Computed values

Co1 Li2 O4 Sn1 (P2/m) was studied in DFT-PBEsol, where its highest Γ-point phonon frequency of the simulation cell equals 554.8 cm^-1 and its maximum site-projected spin moment equals 2.524 μB.
Within hybrid DFT (HSE06), Cu1 Li1 Na1 P1 S4 (I-4) is found to have a highest Γ-point phonon frequency of the simulation cell of 546.0 cm^-1.
RbPbBr3 (Pnma) was studied in DFT (r2SCAN), where its highest Γ-point phonon frequency of the simulation cell equals 150.7 cm^-1.
Ag4 S3 Te1 Ti1 (Cm) was studied in DFT (r2SCAN), where its highest Γ-point phonon frequency of the simulation cell equals 404.8 cm^-1 and its energy relative to the composition-weighted average of Ag4TiTe4 and Ag4TiS4 in their I-42m forms equals 5.705 meV/atom.